the Bethe-Salpeter equation (on r2SCAN's bands) run on K₂InTaSe₄ (I4̄2m, no. 121) finished: BSE binding energy of the lowest singlet exciton = 0.488 eV, singlet–triplet energy gap ΔEST = 69.9 meV
r2SCAN+rVV10 run on Ac2CdSe4 (Fd-3m) finished: static relative permittivity = 14
r2SCAN run on Be₂(BO₃)F (R32, no. 155) finished: crystallographic density Dx = 2.24 g/cm³, ΔE vs. competing phases = -61 meV atom⁻¹, crystal binding energy relative to isolated atoms = 6.32 eV atom⁻¹
r2SCAN with spin-orbit coupling run on Bi₂CdSnO₆ (R3, no. 146) finished: ΔE_valley (VBM, r2SCAN) = 6 meV
r2SCAN+rVV10 run on Zn₃ONBr (P3m1, no. 156) finished: calculated Eg = 0.1 eV
r2SCAN, for the best-conducting or the mean polarisation run on ThAu₂Si₂ (I4/mmm, no. 139) (remark: above a zero of ε1 at 1.01 eV that is too damped to count) finished: Epl of the lowest plasmon mode (best-conducting or average polarization) = 13.91 eV
r2SCAN run on LaPtSb (P6₃mc, no. 186) finished: intrinsic resistivity at 300 K = 72 μΩ-cm
r2SCAN+rVV10 run on Ba₃(BO₃)₂ (R3̄c, no. 167) finished: crystallographic density Dx = 5.09 g/cm³, ΔE vs. competing phases = -91 meV atom⁻¹, crystal binding energy relative to isolated atoms = 6.38 eV atom⁻¹
r2SCAN+U run on CuNiO₂ (C2/m, no. 12) finished: magnetic moment = 0.0 μ_B/atom
phonons at Γ and the response to a field (r2SCAN+rVV10) run on LiScTe₂ (R3̄m, no. 166), temperature: 600, bands: hse06, carriers: electrons, doping: 19 finished: static permittivity entered in the AMSET transport calculation = 21.4, effective POP energy = 34 meV
r2SCAN, for the best-conducting or the mean polarisation run on Na₃Hg₅Sb (P6₃/mcm, no. 193) (remark: above a zero of ε1 at 1.07 eV that is too damped to count) finished: Epl of the lowest plasmon mode (best-conducting or average polarization) = 9.17 eV
r2SCAN run on Sc₃Al₂C₂O₂N (R3̄m, no. 166) finished: static relative permittivity = 26
anisotropic Eliashberg theory in PBEsol run on Lu₂RuZn (Fm3̄m, no. 225) finished: anisotropic Eliashberg Tc = 0.0 K
r2SCAN+rVV10 run on BaGa₂H₂ (P3̄m1, no. 164) finished: crystallographic density Dx = 5.39 g/cm³, ΔE vs. competing phases = -95 meV atom⁻¹, crystal binding energy relative to isolated atoms = 3.17 eV atom⁻¹, DOS at EF = 0.04 per eV per atom
r2SCAN+rVV10 run on Al₃AsSe₃ (Cm, no. 8) finished: volume per atom = 24 Å³ per atom
r2SCAN run on zinc-blende CoO finished: me* = 0.44 m_e